InSc2YN4 [R3m], v(Sc)⁰ (site 1 of 2), 32-atom cell, chemical potentials of the pure elements / MACE-MPA-0 (machine-learned potential) / formation energy: 7.17 eV
YCo2B2 [I4/mmm], Pd substituting for Co, 1 in 10 / PBEsol / unit-cell parameter a: 3.532 angstrom / cell length c: 9.323 angstrom / average nearest-neighbor distance at the 4-coordinate dopant site: 2.124 angstrom / relative change in volume per atom: 1.839 %
ordered W0.5Mo0.5O3 [Amm2], two-dimensional (2D) nanosheet, 1 layer thick / rev-vdW-DF2 / average nearest-neighbor distance: 1.809 angstrom / geometric thickness (center to center of the outermost atoms): 6.401 angstrom / unit-cell parameter a: 3.745 angstrom / b-axis lattice constant: 3.772 angstrom
TiSi [Cmmm] / PW91 / N(E) within ~0.4 eV of EF: 0.585 states/eV per atom
SnZnAs2 [P3m1], v(Zn)⁰, 36-atom cell, chemical potentials of the pure elements / LDA (remark: doubtful: it includes the strain energy of another functional's geometry) / formation energy: 1.90 eV
LaRhGe3 [I4mm], (100) surface, 6.7 Å film / PBE / work function: 3.92 eV
AlN [R3m], Pb(Al), +2.25% (111) epitaxial strain, dopant fraction 1/16 / PBEsol+D3 / total spin moment per cell: 0.969 μ_B / maximum local spin moment: 0.186 μ_B
3R-MoSSe [R3m], sheet, 2 layers / LDA (remark: doubtful) / E_vac − E_CBM: 5.10 eV
Sb2STe2 [C2/m] / HSE06 / computed minimum direct energy gap: 0.384 eV
NbHf2VC4 [Pmmm], N(C) (next to 4 Hf and 2 V), x_N = 6.25% / r2SCAN / N(E) within ~0.4 eV of EF: 0.326 states/eV per atom
Ga5InPAs5 [Cm], P(Ga)⁰ (site 2 of 5), 36 atoms per supercell / HSE06 (remark: doubtful: the step to a band edge, which was taken from another method's bands, may not hold here) / computed gap between the highest occupied and lowest unoccupied levels: 0.186 eV
Zn2Cd4SSe5 [P1] / PBE / mean atomic volume: 27.0 Å³/atom